With r2SCAN meta-GGA, we obtain for Rh3Ta4 (#191) a rigidity modulus of 133 GPa and a Young's modulus E of 341 GPa.

Calculations on FrLuO2 (R-3m) with r2SCAN+rVV10 yield a rigidity modulus of 53 GPa and a Young's modulus E of 134 GPa.

With r2SCAN meta-GGA, we obtain for Al2Mg2Ba2Li2GeSiN8 (#81) a rigidity modulus of 73 GPa and a Young's modulus E of 181 GPa.

With r2SCAN+rVV10, we obtain for Sc4GeTe4 (#12) a rigidity modulus of 36 GPa and a Young's modulus E of 87 GPa.

Calculations on Al3FeZr2 (#194) with r2SCAN meta-GGA yield a rigidity modulus of 91 GPa and a Young's modulus E of 219 GPa.

With r2SCAN+rVV10, we obtain for In12ZnEuSe7S7 (#1) a rigidity modulus of 12 GPa and a Young's modulus E of 31 GPa.

With r2SCAN meta-GGA, we obtain for Sn3Hf5 (#193) a rigidity modulus of 54 GPa and a Young's modulus E of 141 GPa.

Calculations on Ni8Sr3CsGe2As6 (#123) with r2SCAN meta-GGA yield a rigidity modulus of 29 GPa and a Young's modulus E of 74 GPa.

Calculations on Sc8C3N (#166) with r2SCAN meta-GGA yield a rigidity modulus of 59 GPa and a Young's modulus E of 146 GPa.

With r2SCAN+rVV10, we obtain for RuMg2Sr3O3 (#129) a rigidity modulus of 53 GPa and a Young's modulus E of 133 GPa.

With r2SCAN meta-GGA, we obtain for NbHfS3 (#12) a rigidity modulus of 54 GPa and a Young's modulus E of 128 GPa.

Calculations on ZnRuNi6 (#123) with r2SCAN meta-GGA yield a rigidity modulus of 94 GPa and a Young's modulus E of 245 GPa.

With r2SCAN meta-GGA, we obtain for PtYSb (#216) a rigidity modulus of 53 GPa and a Young's modulus E of 136 GPa.

Calculations on SiSe (#36) with r2SCAN+rVV10 yield a rigidity modulus of 21 GPa and a Young's modulus E of 51 GPa.

Calculations on Pr2IrAg (P21/m) with r2SCAN meta-GGA yield a rigidity modulus of 20 GPa and a Young's modulus E of 54 GPa.

With r2SCAN meta-GGA, we obtain for ZrSc2O5 (#63) a rigidity modulus of 66 GPa and a Young's modulus E of 176 GPa.